DFT results

Q: What does r²SCAN give for a neutral Rh vacancy (11-fold site) in TaRh2 (P63/mmc) (36-atom cell)?
A: The DOS within ~0.4 eV of E$_F$ is 0.659 states/eV per atom.

Task: estimate the PBEsol result for a neutral V$_\text{Cu}$ center in intermetallic NiAgCu$_2$ (I4/mmm) (simulation box of 32 atoms).
Answer: DOS within ~0.4 eV of E$_F$ 0.778 states/eV per atom

Task: estimate the PBEsol result for a neutral V$_\text{La}$ center in intermetallic BaMg$_3$La$_2$ (P4/mmm) (simulation box of 24 atoms).
Answer: DOS within ~0.4 eV of E$_F$ 1.078 states/eV per atom

Q: What does r²SCAN+SOC give for a Cd$_\text{Mg}$ center in magnesium yttrium oxide MgY$_3$O (R$\bar{3}$m) (site fraction 1/7)?
A: The DOS within ~0.4 eV of E$_F$ is 0.582 states/eV per atom.